Calculated properties

We ran r²SCAN+rVV10 on the etch step (*O)3Si(OH) + HF(g) → (*O)2SiF(OH) + *OH (HF breaking the Si-O back bond) on amorphous SiO2 terminated by -OSi(CH₃)₃ at 2.1 nm⁻² and -OH at 2.1 nm⁻² (at the silicon atom originally bound to oxygen at 1.60, 1.61, 1.62 and 1.65 Å, with the 1.60 Å bond being cleaved, 1.45 nm² slab model) (remark: not checked against measurements; one patch of a glass that a learned potential made; one site of one small amorphous model) and found that its adsorption energy of the pre-reaction complex (negative if exothermic) is -0.48 eV, its E(product) − E(separated reactants) is 0.45 eV and its reaction energy at the most favourable site found (product relative to separated reactants) is -0.71 eV.
We ran HSE06-D3(BJ)//r²SCAN+rVV10 with a CCSD(T) cluster correction on the etch step (*Si)GeHF2 + HCl(g) → *SiH + GeHClF2(g) (HCl breaking the last Ge-Si back bond) on (111)-oriented silicon in which every top surface atom carries one H atom (cell area 1.15 nm²) (remark: not checked against measurements) and found that its adsorption energy of the pre-reaction complex (negative if exothermic) is -0.25 eV, its ΣE(isolated products) − ΣE(isolated reactants) is -0.12 eV, its adsorbed product complex energy with respect to the isolated reactants is -0.34 eV and its desorption energy E_des of the volatile product is 0.23 eV.